TmSeO3Cl [Pnma], (010) surface, 10.3 Å film by GGA-PBEsol -> maximum site-projected spin moment 1.808 μ_B
Fe4La4Si3Ge5 [Cm] by r²SCAN -> average distance between Si and its 3 nearest neighbours 2.396 Å, average distance between Ge and its 3 nearest neighbours 2.493 Å
La2O (110) surface [P4/mmm], 7.7 Å thick by HISS -> calculated band-gap energy 0.00 eV
AgCsO [I4/mmm], neutral O_{i}, periodic cell with 36 atoms by GGA-PBEsol -> calculated widest gap in the density of states around E_F 1.032 eV, calculated energy of the lowest unoccupied state relative to the highest occupied state 0.522 eV